gas-phase dissociative ionization e⁻ + Ga(NMe2)2 → Ga(NMe2) + NMe2⁺ (rearranged) + 2 e⁻ by B2GP-PLYP-D3(BJ)//ωB97X-D3(BJ) (remark: not checked against measurements) -> thermochemical onset at 0 K 6.81 eV